DFT results

sodium tetratungstate (space group C2/m); r2SCAN + spin-orbit coupling; relaxation-time-normalized electrical conductivity of the undoped crystal at 900 K 0.00051 ×10¹⁸ per Ω m s
tetragonal platinum(II) sulfide, hole carriers; r2SCAN + spin-orbit coupling (remark: The undoped crystal's own electrons and holes change the coefficient by 10 μV/K or more up to 10¹⁸ per cm³ at 600 K and up to 10¹⁹ at 900 K, and the second set's often at heavier doping and lower temperature too. Those values, of which some even have their sign reversed, hang on the gap, and on giving electrons and holes the same relaxation time. r2SCAN usually makes a gap too narrow. HSE06 gives these bands a gap of 1.48 eV); thermoelectric power (TEP) at 300 K with doping of 1e+18 per cubic centimetre 476 μV K⁻¹; thermoelectric power (TEP) at 300 K with doping of 1e+19 per cubic centimetre 286 μV K⁻¹; thermoelectric power (TEP) at 300 K with doping of 1e+20 per cubic centimetre 148 μV K⁻¹; thermoelectric power (TEP) at 300 K with doping of 1e+21 per cubic centimetre 78 μV K⁻¹
cadmium sulfide (space group P6<sub>3</sub>mc), T/K = 300; r2SCAN+rVV10; cubic force at classical thermal amplitudes (% of harmonic) 24; four-phonon share of heat-carrying phonon scattering in per cent 37; percentage contribution of tunneling to thermal conductivity 3
K2NiF4-type dicalcium silicate, hole carriers; r2SCAN + spin-orbit coupling; highest power factor normalised by the relaxation time at 300 K 17 ×10¹⁰ W/(m K² s); highest power factor normalised by the relaxation time at 600 K 42 ×10¹⁰ W/(m K² s); highest power factor normalised by the relaxation time at 900 K 60 ×10¹⁰ W/(m K² s)